Calculated properties

Task: estimate the r²SCAN+rVV10 result for Sn3PS4Cl3 (No. 146).
Answer: field gradient Vzz (Sn) -14.0 ×10²¹ V/m², field gradient's asymmetry (Sn) 0.52, field gradient Vzz (P) 2.95 ×10²¹ V/m², field gradient's asymmetry (P) 0.00, field gradient Vzz (Cl) 13.3 ×10²¹ V/m² and field gradient's asymmetry (Cl) 0.28

Q: What does r²SCAN+rVV10 give for TlBiCdBr6 (P-31c)?
A: The field gradient Vzz (Cd) is -0.46 ×10²¹ V/m², the field gradient's asymmetry (Cd) is 0.00, the field gradient Vzz (Br) is -20.1 ×10²¹ V/m², the field gradient's asymmetry (Br) is 0.55, the quadrupole coupling size (Br) is 150 MHz and the highest NQR line (Br) is 78.9 MHz.